With r²SCAN+rVV10, we obtain for the reaction O-H* + Hf(NMe2)4 → O-Hf(NMe2)3* + HNMe2 (Hf(NMe2)4 = tetrakis(dimethylamido)hafnium) at a full inhibitor layer of phenylphosphonic acid (bound by PhPO3H2 + OH* → PC6H5O3* + H* + H2O; 3.3 per nm²) on amorphous HfO2 with 6.7 OH per nm² (1.19 nm² cell) (remark: one patch of a glass that a learned potential made) a TS bond length of the reacting H–N pair of 1.35 Å, a TS bond length of the reacting Hf–O pair of 2.34 Å, a TS bond length of the reacting O–H pair of 1.16 Å and a TS bond length of the reacting Hf–N pair of 2.23 Å.